CeIrAl4Ga2 [P4/mmm], +6.75% shear strain between [110] and [001] / vdW-DF2 / mean density of states in a window of roughly ±0.2 eV centred on E<sub>F</sub> 1.278 states/eV per atom / strain energy 13.22 meV atom⁻¹ / shear stress 3.131 GPa
NbC [P-6m2], -0.8% uniaxial strain along [0001] / HSE06 hybrid DFT / mean density of states in a window of roughly ±0.2 eV centred on E<sub>F</sub> 0.594 states/eV per atom
A15 AlMo<sub>3</sub> [Pm-3n] / DFT-LDA / mean density of states in a window of roughly ±0.2 eV centred on E<sub>F</sub> 0.459 states/eV per atom
TiAl3-type InPd<sub>3</sub> [I4/mmm] / AM05 / mean density of states in a window of roughly ±0.2 eV centred on E<sub>F</sub> 0.423 states/eV per atom / mean carrier speed at the Fermi energy 6.192 10⁵ m/s
In<sub>2</sub>CoNi<sub>2</sub> [P3m1] / GGA-PBEsol / mean density of states in a window of roughly ±0.2 eV centred on E<sub>F</sub> 1.158 states/eV per atom / spin polarization near the Fermi level -55.37 % / largest local magnetic moment (spin contribution) 1.241 Bohr magnetons
GaNb<sub>2</sub> [I4/mmm] / GGA-PBEsol / mean density of states in a window of roughly ±0.2 eV centred on E<sub>F</sub> 0.969 states/eV per atom / mean carrier speed at the Fermi energy 2.854 10⁵ m/s / VRH shear modulus G 70.18 GPa / E<sub>Hill</sub> 185.5 GPa / C11 250.1 GPa / C12 149.8 GPa
Re2SSeTe2 [P3m1] / r2SCAN meta-GGA / mean density of states in a window of roughly ±0.2 eV centred on E<sub>F</sub> 0.858 states/eV per atom
AlCuRbF<sub>6</sub> [P312] / rSCAN (remark: doubtful: the average over energy may be far from the value at the Fermi level itself, and can even change the other way) / mean density of states in a window of roughly ±0.2 eV centred on E<sub>F</sub> 0.594 states/eV per atom
Zr<sub>2</sub>S<sub>2</sub>SeTe [Cm] / rev-vdW-DF2 / mean density of states in a window of roughly ±0.2 eV centred on E<sub>F</sub> 0.143 states/eV per atom
Mo<sub>5</sub>Ta<sub>3</sub> [Imm2] / optB88-vdW / mean density of states in a window of roughly ±0.2 eV centred on E<sub>F</sub> 0.496 states/eV per atom
RuCoCuAl [P4mm], +3% shear strain between [001] and [110] / vdW-DF / mean density of states in a window of roughly ±0.2 eV centred on E<sub>F</sub> 1.229 states/eV per atom / mean carrier speed at the Fermi energy 2.545 10⁵ m/s / spin polarization near the Fermi level -35.39 % / largest local magnetic moment (spin contribution) 0.913 Bohr magnetons
PtYb [Pm-3m] / r2SCAN+rVV10 / mean density of states in a window of roughly ±0.2 eV centred on E<sub>F</sub> 0.210 states/eV per atom / mean carrier speed at the Fermi energy 3.003 10⁵ m/s
AlHg<sub>2</sub>Cu<sub>5</sub> [I4/mmm] / vdW-DF3-opt2 / mean density of states in a window of roughly ±0.2 eV centred on E<sub>F</sub> 0.250 states/eV per atom
NiPtBa<sub>2</sub>Sb<sub>2</sub> [P-6m2] / rev-vdW-DF2 / mean density of states in a window of roughly ±0.2 eV centred on E<sub>F</sub> 0.927 states/eV per atom / spin polarization near the Fermi level -9.87 % / largest local magnetic moment (spin contribution) 0.144 Bohr magnetons
MnPtY [Pmma], on the lattice of YNiMn / OFR2 / mean density of states in a window of roughly ±0.2 eV centred on E<sub>F</sub> 0.702 states/eV per atom
PdNiRu<sub>2</sub>Si<sub>2</sub> [P4/mmm] / LAK / mean density of states in a window of roughly ±0.2 eV centred on E<sub>F</sub> 0.705 states/eV per atom